DFT results

Formula & Symmetry & System & Functional & Remark & Result \\
\hline
HfPtAl(10$\bar{1}$0) surface & P$\bar{6}$2m & outermost layer Hf, subsurface Pt & r²SCAN & - & outer atoms move out from slab middle (Hf) -0.25 Å \\
K$_3$AlAs$_2$ & P$\bar{1}$ & As-site Ge (GeAs), site 2i at 0.3 0.66 0.81 & r²SCAN+rVV10 with HSE06 band edges & further charges may be stable & transition level above valence band (0/-1) 0.75 eV; transition level below conduction band (0/-1) 0.41 eV \\
beta-Si3N4 & P63/m & interstitial H next to interstitial O & HSE06 & the host may rearrange around H_i–O_i(-1); the host may rearrange around O_i(-2) & binding energy (positive if they attract) (Fermi level at mid-gap) 2.92 eV \\
GaSe$_2$ & Pm & - & r²SCAN+rVV10 & - & layer spacing in the crystal 5.72 Å; shortest contact between layers 3.21 Å \\
Bi$_6$Cr$_2$O$_{15}$(100) surface & Ccc2 & outermost layer half a layer of O, subsurface O and O & r²SCAN & - & filled surface states above valence top 0.50 eV; tensile surface stress averaged over directions 0.4 N/m \\
ZnSn$_{0.5}$Si$_{0.5}$As$_2$ & I$\bar{4}$2d & statistically disordered mixed crystal & r²SCAN+rVV10 & - & formation energy -0.25 eV/atom \\
calcium difluoride (CaF$_2$) & Fm$\bar{3}$m & native Ca interstitial (Ca$_\text{i}$) & DD-RSH-CAM & - & emission width at 300 K (hole capture at charge +1) 0.71 eV \\
chromium monogermanide (CrGe) & P2$_1$3 & (110) facet, outermost layer Ge, subsurface CrGe & r²SCAN & - & tensile surface stress averaged over directions 0.7 N/m \\
Lu$_3$ScO$_6$ & R$\bar{3}$ & H interstitial (H$_\text{i}$), in the growth that favours it most & r²SCAN with HSE06 band edges & - & formation energy with Fermi level at valence band top (charge +1) -1.62 eV; formation energy with Fermi level at valence band top (charge -1) 5.46 eV \\
niobium diphosphide (NbP$_2$) & C2/m & (20$\bar{1}$) facet, outermost layer P, subsurface P and Nb & r²SCAN & - & surface energy 1.49 J/m2 \\
CaIn2O4 & Fd-3m & Mg on In's site, in the growth that favours it most & r²SCAN with HSE06 band edges & further charges may be stable & formation energy with Fermi level in mid gap 1.32 eV \\
ordered In$_{0.5}$Al$_{0.5}$P & I$\bar{4}$2d & antisite Al on the In sublattice (AlIn), in the growth that favours it most & r²SCAN with HSE06 band edges & - & formation energy with Fermi level in mid gap 0.10 eV \\
CrS2 & R3m & (0001) surface, ending in S over Cr, from the bulk band edges & HSE06 & - & electron affinity 5.84 eV \\
baddeleyite (zirconium oxide) & - & N–Sc complex (NO–ScZr) & HSE06 & - & binding energy (positive if they attract) (Fermi level at mid-gap) -0.31 eV; binding energy (positive if they attract) (Fermi level at the conduction band's bottom) -0.31 eV \\
Mg$_8$Ir$_2$Au(112) surface & C2/m & outermost layer Mg, subsurface Mg$_6$Ir$_2$Au & r²SCAN & - & surface energy 1.05 J/m2 \\
C & - & Pd migration by the interstitial mechanism, diamond-cubic, charge 0 & r²SCAN & - & migration barrier (in all three dimensions) 4.06 eV \\